Relaxed structures from a DFT study of interstitial O near the interface of SiO2 on Si0.5Ge0.5(001) strained to Si

They can include metastable forms and reference structures, such as a clean host or a free molecule. Learned potentials proposed many of the starting structures, and made any amorphous part.

A periodic cell (Ge44H6O70Si89), relaxed in r2SCAN:
209
Lattice="10.8886 0 0 0 10.8886 0 0.5626 0.159 30.5215" pbc="T T T"
O 2.871 8.16 0.145
O 8.389 2.669 0.264
Si 4.402 4.153 0.638
Si 1.698 7.089 0.595
Si 3.946 9.321 0.619
Si 1.312 1.243 0.712
Si 9.141 9.101 0.73
Si 7.288 1.547 0.767
Si 7.502 7.344 0.75
Si 9.457 3.778 0.859
Si 2.794 5.39 1.87
Ge 5.62 8.217 1.938
Si 8.307 5.493 1.997
Ge 0.135 8.232 1.963
Si 2.81 10.874 1.996
Ge 5.723 2.801 2.051
Si 8.276 10.811 2.11
Ge 0.101 2.617 2.197
Ge 4.215 1.386 3.349
Ge 4.198 6.753 3.303
Si 1.53 4.078 3.396
Ge 9.708 6.789 3.425
Si 1.486 9.549 3.426
Si 7.017 4.154 3.477
Si 6.875 9.542 3.476
Ge 9.61 1.245 3.564
Si 2.865 8.162 4.734
Si 2.882 2.755 4.784
Ge 0.161 5.386 4.845
Ge 5.536 5.414 4.831
Si 8.294 8.18 4.791
Si 8.31 2.748 4.852
Ge 0.134 10.789 4.933
Ge 5.521 10.887 4.855
Ge 1.538 1.374 6.212
Ge 6.95 1.375 6.24
Si 4.178 4.061 6.247
Si 9.652 4.054 6.244
Ge 1.556 6.803 6.208
Ge 6.953 6.807 6.209
Si 4.142 9.501 6.199
Si 9.598 9.465 6.275
Si 2.844 5.402 7.641
Si 8.274 5.385 7.596
Ge 11.019 8.142 7.642
Ge 5.552 8.197 7.612
Si 2.822 10.837 7.605
Si 8.267 10.844 7.642
Ge 0.141 2.727 7.651
Ge 5.57 2.737 7.66
Ge 4.165 1.31 9.012
Ge 9.621 1.33 9.049
Si 6.971 4.071 9.043
Ge 9.609 6.737 9.014
Ge 4.178 6.801 9.042
Si 1.493 9.521 9.025
Si 6.928 9.509 9.042
Si 1.511 4.063 9.051
Si 2.865 2.715 10.413
Ge 10.957 5.343 10.446
Ge 5.599 5.421 10.432
Si 8.277 8.14 10.393
Si 2.811 8.191 10.432
Si 8.289 2.727 10.46
Ge 5.509 10.807 10.451
Ge 11.004 10.821 10.461
Ge 1.547 1.331 11.829
Ge 6.918 1.317 11.816
Si 4.194 4.084 11.784
Ge 1.423 6.806 11.794
Si 9.577 9.459 11.804
Si 9.61 4.029 11.916
Ge 6.997 6.779 11.879
Si 4.136 9.482 11.888
Si 2.812 5.422 13.107
Ge 5.539 2.75 13.22
Si 8.209 10.747 13.179
Ge 11.053 2.684 13.253
Si 8.3 5.395 13.348
Ge 5.564 8.147 13.258
Ge 10.871 8.103 13.259
Si 2.813 10.83 13.298
Ge 9.622 1.183 14.495
Si 1.555 4.125 14.562
Ge 4.151 6.724 14.602
Si 1.419 9.411 14.585
Ge 4.171 1.385 14.678
Si 7.002 3.978 14.698
Si 6.912 9.47 14.689
Ge 9.579 6.755 14.875
Ge 5.031 4.781 15.809
Si 10.897 10.676 15.921
Ge 5.676 0.103 16.038
Si 8.461 2.632 15.955
Si 3.14 3.108 15.975
Si 2.824 8.159 15.962
Ge 0.337 5.422 16.135
Si 8.028 8.065 16.242
O 1.028 0.878 16.609
Si 3.988 9.786 17.13
Si 10.154 3.637 17.245
Si 7.329 1.21 17.395
Si 9.313 9.675 17.413
O 2.463 2.783 17.46
Si 1.912 6.658 17.51
Si 0.966 2.094 17.681
H 2.995 10.751 17.665
O 8.357 10.925 17.904
O 3.192 5.835 18.142
Ge 6.603 7.185 18.107
O 6.832 2.121 18.636
H 9.635 4.028 18.568
O 5.192 4.182 18.58
O 1.034 7.269 18.715
Si 4.688 5.736 18.806
O 9.945 9.016 18.767
Si 5.127 8.948 18.892
O 0.631 1.392 19.097
Si 6.384 3.448 19.441
O 9.527 6.474 19.468
Si 10.585 7.708 19.501
O 7.623 4.494 19.611
O 5.854 10.21 19.637
Si 7.973 6.086 19.829
O 4.1 8.228 19.898
O 4.884 6.04 20.37
Si 11.053 1.263 20.647
O 5.826 2.962 20.85
O 9.44 1.169 20.906
O 11.031 8.14 20.984
O 0.793 10.761 21.211
O 0.688 2.599 21.345
Si 5.703 10.388 21.264
O 7.818 6.424 21.402
Si 4.593 7.469 21.396
O 4.651 0.69 21.599
O 3.287 2.921 21.56
Si 4.737 2.287 21.836
O 7.135 10.939 21.758
O 5.282 8.973 21.881
Si 11.004 9.464 21.919
O 1.643 4.954 21.958
O 3.079 7.254 22.003
Si 8.67 0.314 22.073
Si 1.844 3.347 22.173
O 9.441 9.787 22.201
O 5.509 6.7 22.601
Si 2.399 6.083 22.849
Si 6.995 6.186 22.797
O 7.069 4.6 23.203
O 5.261 2.607 23.331
O 0.862 9.179 23.312
O 8.76 1.085 23.49
O 1.637 2.842 23.69
O 3.508 5.221 23.663
O 1.401 6.696 23.965
O 7.705 7.024 23.995
Si 6.272 3.562 24.158
H 2.107 3.282 24.405
Si 0.73 8.066 24.476
O 10.081 7.758 24.787
Si 8.152 1.249 24.972
O 7.253 2.594 25.009
O 5.418 4.429 25.231
Si 3.981 5.153 25.188
Si 8.647 7.254 25.272
O 7.287 10.814 25.397
O 1.422 8.619 25.815
O 2.832 4.225 25.879
O 4.065 6.615 25.857
O 9.399 1.458 25.986
O 8.784 5.839 26.073
O 5.527 8.846 26.201
O 8.065 8.408 26.265
Si 6.964 9.586 26.416
H 2.834 10.654 26.362
O 0.807 2.706 26.677
Si 4.61 7.706 26.916
Si 2.196 9.468 26.944
Si 10.203 2.243 27.134
Si 2.079 3.579 27.145
O 9.4 3.608 27.514
Si 9.001 5.185 27.53
O 3.341 8.478 27.572
O 3.136 2.616 27.897
O 6.959 10.225 27.916
O 5.288 4.185 27.951
O 5.464 6.872 28.032
O 1.657 4.789 28.121
O 1.143 9.958 28.083
O 5.413 1.479 28.266
O 10.197 6.029 28.264
O 10.38 1.184 28.362
O 7.626 5.334 28.366
Si 4.594 2.841 28.544
Si 6.042 5.473 28.609
Si 6.188 0.253 28.993
Si 0.612 5.536 29.088
Si 11.045 10.768 29.069
O 9.93 9.748 29.681
O 1.422 6.744 29.796
H 7.759 7.272 29.844
O 5.132 10.221 29.82
O 7.266 0.929 29.986
O 4.457 3.128 30.137
O 10.971 4.47 30.176
O 5.759 5.41 30.219
H 2.446 2.318 30.25
O 0.95 0.342 30.4

A periodic cell (Ge44H6O70Si89), relaxed in r2SCAN:
209
Lattice="10.8886 0 0 0 10.8886 0 0.5626 0.159 30.5215" pbc="T T T"
O 2.86 8.128 0.14
O 8.381 2.639 0.254
Si 1.687 7.061 0.602
Si 3.929 9.291 0.627
Si 1.297 1.2 0.73
Si 4.38 4.141 0.667
Si 7.484 7.307 0.738
Si 9.111 9.072 0.715
Si 7.273 1.528 0.77
Si 9.457 3.743 0.843
Si 2.773 5.368 1.886
Ge 0.108 8.197 1.946
Ge 5.605 8.177 1.932
Ge 5.7 2.761 2.05
Si 8.296 5.452 1.977
Si 2.79 10.826 2.008
Si 8.253 10.776 2.1
Ge 0.094 2.591 2.195
Ge 4.201 1.336 3.349
Ge 4.187 6.717 3.306
Si 1.514 4.041 3.401
Ge 9.692 6.743 3.409
Si 1.463 9.495 3.424
Ge 9.599 1.201 3.549
Si 7.006 4.107 3.462
Si 6.859 9.5 3.469
Si 2.841 8.108 4.734
Si 2.861 2.7 4.772
Si 8.289 2.692 4.839
Ge 0.133 5.338 4.841
Ge 5.516 5.353 4.815
Si 8.274 8.125 4.774
Ge 0.11 10.735 4.921
Ge 5.5 10.829 4.854
Ge 1.521 1.312 6.193
Ge 6.932 1.316 6.231
Si 4.156 3.997 6.232
Si 9.629 3.992 6.234
Ge 1.534 6.744 6.205
Ge 6.933 6.74 6.181
Si 4.123 9.436 6.197
Si 9.575 9.405 6.26
Ge 5.536 2.668 7.647
Ge 11.009 2.653 7.628
Si 2.814 5.326 7.628
Si 8.238 5.317 7.577
Ge 5.533 8.107 7.591
Ge 10.99 8.079 7.63
Si 2.794 10.771 7.592
Si 8.242 10.773 7.628
Ge 4.142 1.228 9.003
Ge 9.604 1.256 9.027
Si 1.48 3.982 9.038
Si 6.934 4.001 9.027
Ge 4.16 6.708 9.024
Ge 9.573 6.666 8.988
Si 6.906 9.414 9.014
Si 1.466 9.454 9.012
Si 2.834 2.629 10.4
Si 8.249 2.636 10.417
Ge 5.56 5.326 10.441
Ge 10.901 5.257 10.412
Si 2.79 8.104 10.391
Si 8.257 8.062 10.385
Ge 5.482 10.688 10.413
Ge 10.97 10.743 10.455
Ge 1.394 6.712 11.721
Ge 1.517 1.247 11.822
Ge 6.905 1.186 11.75
Si 4.171 3.954 11.794
Si 9.56 9.369 11.813
Si 9.539 3.95 11.881
Ge 6.963 6.709 11.863
Si 4.115 9.367 11.863
Si 2.756 5.339 13.044
Ge 5.544 2.549 13.167
Ge 10.98 2.608 13.205
Ge 10.898 8.009 13.228
Si 8.177 10.659 13.177
Si 8.223 5.299 13.334
Ge 5.533 8.049 13.274
Si 2.79 10.71 13.262
Ge 9.589 1.106 14.494
Si 1.474 4.053 14.485
Ge 4.107 6.564 14.542
Ge 4.148 1.214 14.649
Si 6.887 3.857 14.641
Si 1.428 9.31 14.595
Si 6.852 9.428 14.713
Ge 9.573 6.672 14.8
Ge 4.906 4.585 15.733
Si 3.088 2.994 15.791
Si 8.403 2.578 15.918
Si 2.873 8.049 15.948
Si 10.95 10.654 15.913
Ge 11.173 5.355 16.094
Si 8.191 8.129 16.149
Ge 5.601 10.886 16.167
O 1.129 0.815 16.582
Si 10.135 3.546 17.184
Si 4.034 9.525 17.334
Si 7.304 1.208 17.428
O 2.49 2.763 17.352
Si 1.871 6.579 17.441
Si 9.377 9.736 17.402
Si 1.012 2.066 17.61
Si 4.64 5.331 17.878
O 5.483 6.691 17.862
H 3.027 10.442 17.938
O 8.358 10.929 17.946
O 3.053 5.659 18.117
Ge 7.103 7.478 18.221
H 9.668 3.909 18.538
O 6.831 2.169 18.672
O 1.13 7.35 18.667
O 9.911 8.973 18.763
O 5.163 4.266 18.978
O 0.67 1.407 19.061
Si 5.375 8.82 19.081
Si 6.471 3.496 19.533
Si 10.711 7.76 19.5
O 7.726 4.541 19.595
O 9.77 6.434 19.617
Si 8.196 6.082 19.869
O 5.655 10.238 19.857
O 4.823 7.782 20.238
Si 11.136 1.417 20.625
O 11.181 8.307 20.946
O 9.528 1.367 20.966
O 6.07 3.035 21.019
O 0.841 2.797 21.188
O 0.857 10.939 21.278
O 7.968 6.392 21.447
Si 5.682 10.621 21.424
O 3.438 3.224 21.512
O 7.178 0.224 21.741
O 4.647 0.924 21.722
Si 4.729 7.846 21.849
Si 4.822 2.516 21.906
O 1.745 5.175 21.941
Si 11.052 9.608 21.904
Si 8.724 0.462 22.071
Si 1.948 3.553 22.076
O 9.47 9.912 22.117
O 3.2 7.488 22.231
O 5.212 9.332 22.299
O 5.671 6.754 22.571
Si 7.169 6.225 22.843
Si 2.452 6.239 22.936
O 7.16 4.674 23.322
O 0.837 9.29 23.327
O 5.233 2.811 23.438
O 8.773 1.151 23.532
O 1.699 2.982 23.564
O 3.567 5.365 23.722
O 1.402 6.815 24.01
O 7.829 7.134 24
H 2.174 3.347 24.318
Si 6.312 3.67 24.274
Si 0.766 8.208 24.522
O 10.144 7.89 24.935
Si 8.138 1.273 25.01
O 7.251 2.632 25.08
O 5.475 4.584 25.319
Si 3.988 5.21 25.264
Si 8.704 7.335 25.341
O 7.251 10.835 25.383
O 1.548 8.79 25.791
O 2.854 4.202 25.853
O 9.372 1.438 26.037
O 3.982 6.655 25.964
O 8.807 5.894 26.091
O 5.514 8.841 26.202
O 8.053 8.459 26.31
Si 6.931 9.62 26.428
H 2.914 10.786 26.524
O 0.793 2.694 26.632
Si 4.595 7.745 26.99
Si 2.247 9.576 27.014
Si 2.052 3.581 27.114
Si 10.2 2.252 27.153
O 9.409 3.634 27.494
Si 8.988 5.204 27.545
O 3.359 8.558 27.65
O 3.089 2.632 27.903
O 6.907 10.265 27.911
O 5.225 4.206 27.971
O 1.593 4.813 28.038
O 5.458 6.894 28.08
O 1.126 9.996 28.105
O 5.358 1.496 28.288
O 7.587 5.312 28.334
O 10.155 6.047 28.315
O 10.387 1.22 28.396
Si 4.539 2.857 28.57
Si 6.015 5.473 28.635
Si 6.141 0.27 29.012
Si 0.593 5.52 29.087
Si 11.01 10.778 29.101
O 9.886 9.74 29.661
O 1.433 6.703 29.79
H 7.736 7.241 29.831
O 5.102 10.217 29.829
O 7.241 0.934 29.977
O 10.978 4.415 30.145
H 2.429 2.22 30.22
O 4.394 3.142 30.155
O 5.758 5.387 30.242
O 0.884 0.308 30.459

A periodic cell (Ge44H6O70Si89, charge +1, net moment 1 μB), relaxed in r2SCAN:
209
Lattice="10.8886 0 0 0 10.8886 0 0.5626 0.159 30.5215" pbc="T T T"
O 2.858 8.131 0.142
O 8.382 2.639 0.257
Si 4.381 4.142 0.65
Si 1.686 7.06 0.587
Si 3.931 9.293 0.613
Si 1.294 1.192 0.714
Si 7.481 7.301 0.725
Si 9.109 9.071 0.698
Si 7.275 1.526 0.758
Si 9.463 3.744 0.831
Si 2.778 5.37 1.882
Ge 0.103 8.197 1.939
Ge 5.606 8.174 1.924
Ge 5.697 2.758 2.041
Si 8.296 5.451 1.972
Si 2.792 10.828 2.002
Si 8.259 10.774 2.098
Ge 0.102 2.591 2.186
Ge 4.202 1.335 3.339
Ge 4.189 6.719 3.296
Si 1.518 4.04 3.389
Si 7.005 4.103 3.447
Ge 9.694 6.743 3.4
Si 1.464 9.493 3.407
Ge 9.606 1.205 3.535
Si 6.861 9.497 3.457
Si 2.841 8.107 4.735
Si 2.861 2.697 4.773
Si 8.289 2.691 4.84
Ge 0.136 5.337 4.837
Ge 5.519 5.354 4.812
Si 8.274 8.123 4.775
Ge 5.502 10.828 4.85
Ge 0.112 10.732 4.917
Ge 1.521 1.307 6.187
Ge 6.931 1.311 6.225
Si 4.16 3.998 6.222
Si 9.632 3.992 6.226
Ge 1.534 6.738 6.199
Ge 6.934 6.736 6.176
Si 4.126 9.436 6.19
Si 9.578 9.405 6.252
Ge 11.007 2.649 7.631
Ge 5.536 2.665 7.649
Si 2.817 5.324 7.634
Si 8.242 5.315 7.583
Ge 5.531 8.103 7.595
Ge 10.991 8.075 7.634
Si 2.798 10.768 7.598
Si 8.244 10.771 7.634
Ge 4.143 1.229 9.002
Ge 9.605 1.255 9.027
Si 1.481 3.979 9.034
Si 6.935 3.997 9.023
Ge 4.161 6.706 9.024
Ge 9.573 6.667 8.988
Si 6.907 9.41 9.01
Si 1.467 9.45 9.01
Si 2.833 2.626 10.41
Si 8.248 2.634 10.428
Ge 5.563 5.323 10.449
Ge 10.904 5.258 10.419
Si 2.79 8.1 10.403
Si 8.254 8.059 10.396
Ge 5.484 10.688 10.419
Ge 10.973 10.741 10.462
Ge 1.394 6.71 11.728
Ge 1.516 1.244 11.828
Ge 6.905 1.183 11.755
Si 4.172 3.952 11.798
Si 9.561 9.367 11.816
Si 9.54 3.952 11.883
Ge 6.961 6.705 11.87
Si 4.118 9.366 11.866
Si 2.759 5.338 13.056
Ge 5.544 2.547 13.179
Ge 10.978 2.606 13.216
Ge 10.895 8.005 13.24
Si 8.177 10.657 13.186
Si 8.225 5.3 13.347
Ge 5.532 8.047 13.287
Si 2.791 10.709 13.273
Ge 9.585 1.107 14.501
Si 1.472 4.052 14.491
Si 6.887 3.857 14.649
Ge 4.106 6.565 14.553
Si 1.428 9.308 14.602
Ge 4.149 1.21 14.656
Si 6.854 9.426 14.722
Ge 9.572 6.673 14.812
Ge 4.904 4.585 15.743
Si 3.087 2.991 15.799
Si 8.404 2.58 15.93
Si 10.948 10.655 15.921
Si 2.874 8.052 15.959
Ge 11.175 5.355 16.105
Si 8.19 8.13 16.165
Ge 5.604 10.886 16.175
O 1.127 0.825 16.573
Si 10.136 3.548 17.196
Si 4.033 9.53 17.343
Si 7.303 1.212 17.44
O 2.49 2.762 17.356
Si 9.377 9.739 17.416
Si 1.873 6.582 17.453
Si 1.013 2.064 17.618
O 5.485 6.696 17.846
Si 4.644 5.336 17.889
H 3.022 10.454 17.93
O 8.357 10.932 17.951
O 3.055 5.66 18.121
Ge 7.098 7.478 18.236
H 9.666 3.913 18.547
O 6.826 2.175 18.676
O 1.13 7.356 18.671
O 9.914 8.977 18.77
O 5.17 4.275 18.987
O 0.665 1.395 19.058
Si 5.375 8.832 19.091
Si 6.473 3.499 19.546
Si 10.711 7.763 19.511
O 7.733 4.539 19.6
O 9.77 6.436 19.613
Si 8.2 6.08 19.879
O 5.656 10.248 19.86
O 4.816 7.787 20.233
Si 11.136 1.415 20.627
O 9.528 1.365 20.966
O 6.069 3.033 21.027
O 11.181 8.309 20.955
O 0.843 2.801 21.172
O 0.861 10.94 21.28
Si 5.684 10.624 21.433
O 3.437 3.225 21.511
O 7.975 6.394 21.454
O 7.181 0.223 21.745
O 4.647 0.924 21.73
Si 4.726 7.845 21.847
Si 4.818 2.517 21.915
O 1.743 5.177 21.934
Si 11.056 9.611 21.913
Si 8.726 0.464 22.076
Si 1.946 3.555 22.07
O 9.475 9.916 22.128
O 3.197 7.49 22.227
O 5.214 9.329 22.298
O 5.668 6.747 22.556
Si 7.165 6.223 22.845
Si 2.451 6.239 22.932
O 7.16 4.673 23.322
O 0.847 9.293 23.334
O 5.228 2.814 23.445
O 8.774 1.16 23.533
O 1.688 2.983 23.555
O 3.568 5.366 23.716
O 1.405 6.813 24.011
O 7.812 7.136 24.004
H 2.167 3.343 24.309
Si 6.311 3.671 24.277
Si 0.765 8.204 24.522
O 10.139 7.885 24.92
Si 8.136 1.276 25.009
O 7.249 2.634 25.086
O 5.477 4.59 25.321
Si 3.989 5.212 25.257
Si 8.702 7.335 25.336
O 7.251 10.835 25.378
O 2.857 4.2 25.847
O 1.534 8.779 25.803
O 9.367 1.435 26.044
O 3.977 6.655 25.963
O 8.807 5.893 26.087
O 5.516 8.839 26.195
O 8.057 8.459 26.31
Si 6.934 9.618 26.417
H 2.905 10.786 26.511
O 0.792 2.691 26.627
Si 4.595 7.747 26.982
Si 2.247 9.575 27.009
Si 10.2 2.253 27.148
Si 2.052 3.578 27.102
O 9.414 3.636 27.499
Si 8.988 5.204 27.538
O 3.364 8.564 27.649
O 3.087 2.631 27.899
O 6.909 10.263 27.905
O 5.224 4.208 27.97
O 1.594 4.81 28.031
O 5.457 6.898 28.078
O 1.137 9.997 28.116
O 5.362 1.5 28.29
O 7.589 5.312 28.335
O 10.152 6.049 28.316
O 10.392 1.225 28.4
Si 4.536 2.858 28.561
Si 6.016 5.476 28.624
Si 6.144 0.27 28.999
Si 0.594 5.52 29.072
Si 11.01 10.778 29.093
O 9.882 9.738 29.651
O 1.435 6.702 29.782
H 7.736 7.233 29.82
O 5.105 10.219 29.825
O 7.245 0.926 29.974
O 10.985 4.42 30.143
H 2.426 2.203 30.196
O 4.384 3.144 30.15
O 5.761 5.389 30.237
O 0.867 0.299 30.47

A periodic cell (Ge44H6O70Si89), relaxed in r2SCAN:
209
Lattice="10.8886 0 0 0 10.8886 0 0.5626 0.159 30.5215" pbc="T T T"
O 2.884 8.188 0.119
O 8.37 2.701 0.255
Si 4.425 4.157 0.544
Si 1.345 1.264 0.648
Si 1.715 7.106 0.558
Si 3.966 9.342 0.599
Si 7.519 7.383 0.749
Si 9.175 9.14 0.712
Si 7.29 1.558 0.76
Si 9.409 3.823 0.879
Si 2.818 5.399 1.818
Ge 0.153 8.246 1.947
Ge 5.63 8.248 1.94
Si 2.821 0.019 1.974
Ge 5.712 2.825 2.022
Si 8.28 5.531 2.032
Ge 0.092 2.622 2.144
Si 8.291 10.838 2.109
Ge 4.21 1.423 3.348
Ge 4.194 6.777 3.29
Si 1.53 4.096 3.354
Ge 9.707 6.831 3.432
Si 1.489 9.586 3.412
Si 6.981 4.185 3.484
Si 6.88 9.579 3.479
Ge 9.609 1.29 3.565
Si 2.864 8.201 4.729
Si 2.876 2.8 4.782
Ge 0.168 5.415 4.832
Ge 5.519 5.455 4.847
Si 8.298 8.226 4.806
Ge 5.522 0.04 4.861
Si 8.301 2.794 4.857
Ge 0.137 10.832 4.933
Ge 1.535 1.424 6.223
Ge 1.547 6.85 6.211
Ge 6.947 6.852 6.221
Si 4.137 9.543 6.211
Ge 6.94 1.427 6.256
Si 4.16 4.113 6.267
Si 9.647 4.104 6.253
Si 9.591 9.523 6.293
Si 8.274 5.442 7.621
Ge 5.55 8.245 7.634
Si 2.821 10.893 7.627
Ge 5.562 2.796 7.684
Ge 11.027 2.782 7.67
Si 2.83 5.465 7.666
Ge 11.014 8.198 7.659
Si 8.258 10.905 7.667
Ge 9.6 6.806 9.049
Ge 4.155 1.378 9.05
Ge 9.608 1.4 9.079
Si 1.498 4.132 9.082
Si 6.965 4.133 9.079
Ge 4.167 6.863 9.079
Si 1.477 9.589 9.052
Si 6.907 9.575 9.069
Si 8.261 8.217 10.425
Si 2.849 2.788 10.457
Si 8.292 2.8 10.508
Ge 10.958 5.423 10.493
Ge 5.575 5.465 10.478
Si 2.809 8.282 10.467
Ge 5.508 10.887 10.498
Ge 10.981 10.891 10.502
Ge 1.446 6.884 11.834
Ge 1.507 1.424 11.877
Ge 6.917 1.398 11.874
Si 4.189 4.117 11.864
Ge 6.962 6.862 11.897
Si 9.55 9.535 11.86
Si 4.098 9.6 11.944
Si 9.61 4.119 11.976
Si 2.833 5.512 13.168
Ge 5.555 2.787 13.314
Ge 11.057 2.786 13.35
Ge 5.525 8.238 13.272
Ge 10.893 8.196 13.287
Si 8.212 10.851 13.262
Si 2.769 0.078 13.38
Si 8.261 5.486 13.37
Ge 9.603 1.303 14.626
Si 6.925 4.136 14.746
Si 1.595 4.24 14.653
Ge 4.164 6.808 14.654
Si 1.343 9.559 14.668
Si 6.838 9.572 14.714
Ge 4.123 1.504 14.812
Ge 9.566 6.862 14.856
Si 2.748 8.223 15.949
Si 8.352 2.754 16.021
Si 3.245 3.352 16.13
Ge 5.25 5.184 16.139
Si 10.851 10.801 16.111
Ge 11.11 5.461 16.155
Si 8.052 8.211 16.201
Ge 5.512 10.951 16.167
O 1.066 0.879 16.872
Si 10.12 3.649 17.312
Si 7.085 1.367 17.401
Si 3.906 9.628 17.376
Si 1.693 6.808 17.462
Si 9.126 9.868 17.55
O 2.489 2.934 17.566
Ge 6.651 6.844 17.705
Si 1.022 2.205 17.814
O 8.137 0.232 18.014
H 3.011 10.521 18.158
O 2.896 6.051 18.308
O 6.27 2.348 18.46
O 0.802 7.638 18.535
H 9.692 4.05 18.663
Si 5.215 8.385 18.812
O 9.585 9.127 18.947
O 4.913 4.692 19.23
O 0.798 1.704 19.34
O 9.447 6.46 19.29
Si 10.374 7.79 19.448
Si 6.114 3.592 19.502
O 7.528 4.394 19.514
Si 3.736 5.735 19.65
Si 7.93 5.974 19.655
O 5.919 9.556 19.708
O 4.515 7.297 20.061
Si 11.115 1.128 20.738
O 9.479 1.073 20.845
O 5.783 2.973 20.923
O 2.912 5.433 20.94
O 10.853 7.972 20.973
O 0.764 10.491 20.96
Si 5.758 10.258 21.173
O 4.742 0.606 21.279
O 7.815 6.282 21.258
O 7.192 10.794 21.603
O 3.257 2.663 21.735
Si 4.757 2.134 21.845
Si 4.548 7.593 21.837
O 0.7 2.045 21.944
Si 10.981 9.322 21.871
Si 8.694 0.262 22.023
O 5.14 9.061 22.07
O 3.07 7.387 22.324
O 9.472 9.762 22.268
O 5.572 6.508 22.391
O 1.379 4.45 22.483
Si 1.886 2.936 22.581
Si 2.376 5.8 22.614
Si 7.078 6.015 22.693
O 7.043 4.457 23.142
O 0.905 9.064 23.224
O 5.406 2.302 23.317
O 8.662 1.102 23.395
O 3.584 5.139 23.517
O 1.337 6.508 23.735
O 7.701 6.915 23.879
O 2.215 2.359 24.059
Si 6.269 3.41 24.139
Si 0.762 7.87 24.323
O 10.078 7.662 24.621
H 1.517 2.369 24.723
Si 8.212 1.24 24.938
O 7.309 2.575 25.056
O 5.336 4.254 25.144
Si 3.989 5.149 25.056
Si 8.666 7.177 25.162
O 7.399 10.793 25.401
O 4.311 6.652 25.58
O 1.423 8.37 25.71
O 9.543 1.471 25.839
O 2.798 4.539 25.958
O 8.791 5.771 25.978
O 8.088 8.34 26.15
O 5.579 8.89 26.174
H 2.772 10.469 26.173
Si 7.042 9.558 26.399
O 0.896 2.749 26.561
Si 4.691 7.663 26.779
Si 2.177 9.286 26.805
Si 10.303 2.236 27.04
Si 2.159 3.632 27.104
O 9.466 3.573 27.445
Si 9.08 5.16 27.446
O 3.362 8.336 27.429
O 3.275 2.628 27.701
O 5.477 4.123 27.865
O 5.533 6.809 27.892
O 7.058 10.173 27.912
O 1.139 9.815 27.955
O 10.326 6.005 28.084
O 10.499 1.143 28.229
O 5.485 1.425 28.204
O 1.694 4.614 28.291
O 7.745 5.359 28.338
Si 4.7 2.817 28.434
Si 6.144 5.449 28.53
Si 6.254 0.216 28.965
Si 11.14 10.72 28.964
Si 0.638 5.538 29.072
O 1.457 6.766 29.74
O 9.998 9.792 29.666
H 7.772 7.295 29.844
O 5.181 10.2 29.788
O 7.304 0.918 29.971
O 4.505 3.136 30.021
O 5.799 5.41 30.13
O 1.137 0.332 30.22
O 10.842 4.625 30.199
H 2.488 2.413 30.261
